{"formula": "wurtzite GaN", "sg": "P63mc", "case": "Ge on Ga's site next to Sn on Ga's site", "xc": "r2SCAN", "lowest energy found at a separation of 4.5 Å relative to the nearest-neighbor pair (charge state +2) [eV]": -0.15}
{"formula": "Ca3HfN6Zr2", "sg": "C2/m, monoclinic", "case": "Va_N, most favourable growth environment for this defect, position 4i, (x, y, z) = (0.17, 0, 0.06)", "xc": "r2SCAN with HSE06 band edges", "remark": "further charges may be stable", "defect formation energy at mid-gap [eV]": -1.00}